- Ca2ZnP2 in #36: DFT-r2SCAN theoretical band gap 1.31 eV
- Cu2MgO4 in #227, start: HSE06: spin-polarised G0W0@HSE06 (with r²SCAN+U's spin-orbit coupling added) band gap by G0W0 from HSE06 with spin-orbit coupling 2.59 eV, splitting of the conduction edge between the spins by G0W0 from HSE06 with spin-orbit coupling 3.35 eV, margin from the conduction edge up to the lowest empty d level by G0W0 from HSE06 with spin-orbit coupling 0.00 eV
- Ge2S3F2 in #3: r²SCAN+rVV10 energy of formation -1.16 eV per atom
- Si3As2Se3 in #1: r²SCAN+rVV10 net moment 0.00 μB per atom
- Cr5Nb2W2O18 in #102: r²SCAN+U bulk modulus 231 GPa
- Sc2BeC2 in #139: DFT-HSE06 theoretical band gap 0.00 eV
- Mn5PdPt4 in #12: DFT-r2SCAN theoretical band gap 0.00 eV
- LiMgGaAlPbBi in #6: DFT-r2SCAN volume 25.0 Å³ per atom
- Li2Ti2VN5 in #8: DFT-r2SCAN net moment 0.00 μB per atom
- α-KNO3 in Pnma: r²SCAN+rVV10 theoretical band gap 3.45 eV
- Pd4Te in #43: PBEsol+DMFT at 600 K with a fixed double counting magnetic ions' share of the states at the poorer edge of the gap by DMFT, taken as 0 if there is no gap or a wide band sets it 0.00 %
- Fe2AlSn in P6/mmm: DFT-r2SCAN density 6.46 g/cm³, energy above competing phases 145 meV/atom, cohesive energy 4.07 eV/atom, states at Fermi level 0.26 per eV per atom